Calculated properties

| formula | system | method | remark | result |
|---|---|---|---|---|
| C-type Y2O3 | Ca_Y-Ge_Y associate, charge +1, spin 1/2, on the Y site with 6 O at a mean 2.28 Å and the Y site with 6 O at a mean 2.28 Å, about C1 symmetry, nucleus: Y with 6 O at 2.20 to 2.46 Å, 2.23 Å from the atom with the most spin | r²SCAN on HSE06 geometries | the isotropic part lacks core polarization | isotropic HFCC of ⁸⁹Y 8.61 MHz; axial component b of the ⁸⁹Y hyperfine tensor (where A∥ = a + 2b) 0.20 MHz |
| fully OH-capped 4H-SiC(0001) surface, one OH per topmost Si | ordered monolayer of the silanetriol C11H24O3Si (O-H* + R-Si(OH)3 → O-Si(OH)2R* + H2O, R = undec-10-enyl), 3.49 molecules per nm², 2 per cell | optB88-vdW on rev-vdW-DF2 geometries | this kind of calculation missed its lab check; on the hexagonally stacked one of this polytype's two terraces; such changes were mostly too negative; the silanes aren't cross-linked; the uncoated slab has two close forms, which differ in work function | work function change upon coating (vacuum level shift, no band bending) 1.03 eV |
| amorphous ternary oxide containing gallium and zinc in a mole ratio of 1 to 2 | O atom (bonded to 1 Ga and 2 Zn; 2.99 Å from the defect) at an O vacancy with one H 3.9 Å away (charge -1; as H on metal; the missing O was bonded to 1 Ga and 3 Zn; the metals nearest to the vacant site are Zn at 1.5 Å, Zn at 1.6 Å, Zn at 1.8 Å, Zn at 2.0 Å and Zn at 3.3 Å) | HSE06 on r²SCAN geometries | such values missed their lab check; a learned potential made the glass; metals trap two of the electrons, and in HSE06 such forms are almost never as stable as charge +1; the sign means little, as η is near 1 | ¹⁷O quadrupolar coupling constant C_Q -4.07 MHz |
| reaction [CH3][N]1[SiH]2[N]([CH3])[C]12[CH3]* → cyclo[C(CH3)(NCH3)N(CH3)SiH]* on Ni/Si-terminated NiSi(010) (axes b < a < c) | - | rev-vdW-DF2 | it probably has a faster way to split; further bonds break past the saddle | length of the breaking Si-N bond in the transition state 2.37 Å; TS imaginary mode frequency with a frozen slab (absolute value) 155 cm^-1; net charge on the adsorbate at the saddle point (Bader partitioning) -0.76 e; zero-point energy correction to the forward activation energy -0.02 eV |